DFT results

Compound	Symmetry	Case	Theory	DOS within ~0.4 eV of EF [states/eV per atom]
Cu3SiTe4	I-42m	neutral Cu vacancy (site 2 of 2), 32-atom cell	HSE06 hybrid DFT	0.452
LaTi2O6	I-42m	point defect Sr_La, 1/4 substitution	LAK	0.475
La2PtGe3	Pmm2	Lu substituting for La (next to 10 Ge and 2 Pt), 1 in 8	DFT (PBEsol)	0.454
BaSrAl4	F-43m	point defect Ca_Sr, 1/4 substitution	HISS+SOC	0.417